Task: estimate the DFT-LDA result for the neutral point defect P_{Al} (site 2 of 2) in indium aluminum phosphide In2AlP3 (#6) (24 atoms per supercell, pure elements as reference) (remark: doubtful: it includes the strain energy of another functional's geometry).
Answer: formation energy 2.81 eV

Task: estimate the DFT-LDA result for the neutral point defect V_{N} (next to 1 Ge and 3 Si) in Ge2 N8 Si3 Sn1 (#166) (28 atoms per supercell, pure elements as reference) (remark: doubtful: it includes the strain energy of another functional's geometry).
Answer: formation energy 4.21 eV

Task: estimate the optPBE-vdW result for the neutral point defect V_{Sn} in Mg-Ir-Rh-Sn compound Mg3Ir2RhSn3 (#189) (27 atoms per supercell, pure elements as reference) (remark: doubtful).
Answer: formation energy 1.89 eV

Task: estimate the GGA-PBEsol result for the neutral point defect H_{i} in C1 Cr1 N3 W3 (#156) (32 atoms per supercell, pure elements as reference).
Answer: formation energy 0.90 eV

Task: estimate the SevenNet-l3i5+D3(BJ) (machine-learned potential) result for the neutral point defect V_{In} (site 4 of 4) in indium gallium aluminum nitride In4GaAl3N8 (#8) (32 atoms per supercell, pure elements as reference).
Answer: formation energy 6.05 eV

Task: estimate the MACE-MPA-0+D3(BJ) (machine-learned potential) result for a neutral Sc vacancy (site 1 of 2) in Y2ScInN4 (C2/m) (32-atom cell, from the pure elements).
Answer: formation energy 7.83 eV

Task: estimate the PET-MAD-S 1.6 (machine-learned potential) result for a neutral Li interstitial in ZrPt3S2Se6 (P3m1) (36-atom cell, from the pure elements) (remark: doubtful: it includes the strain energy of another functional's geometry).
Answer: formation energy -1.70 eV

Q: What does r²SCAN give for a neutral Sn-on-Se antisite (site 2 of 2) in La4SnSbSe2 (P2/m) (32-atom cell, from the pure elements)?
A: The formation energy is 2.88 eV.

Task: estimate the r²SCAN+rVV10 result for the neutral point defect Vac_{V} in chromium vanadium tungsten nitride CrV2WN4 (#187) (32 atoms per supercell, pure elements as reference) (remark: doubtful: the cells may be in different spin or electronic states, so their differences needn't come from the stated change).
Answer: formation energy 2.20 eV

Q: What does r²SCAN give for a neutral Ga vacancy in RbGaP (C2/m) (36-atom cell, from the pure elements)?
A: The formation energy is 2.51 eV.

Q: What does r²SCAN+rVV10 give for a neutral Sn vacancy in CdSnGeO5 (C2/c) (32-atom cell, from the pure elements)?
A: The formation energy is 12.23 eV.

Task: estimate the MACE-MPA-0 (machine-learned potential) result for the neutral point defect V_{Au} (site 6 of 7) in manganese gold germanide MnAu14Ge (#38) (32 atoms per supercell, pure elements as reference).
Answer: formation energy 0.46 eV